Calculated properties

* Rb2PdH2 (space group I4/mmm), (110) surface, 9.0 Å film: PBEsol electron affinity 1.9 eV
* Cu4Ca3 (space group R-3), Au_Cu center (site 1 of 3), 1 in 16: MACE-MPA-0 (machine-learned potential) substitutional energy -1.3 eV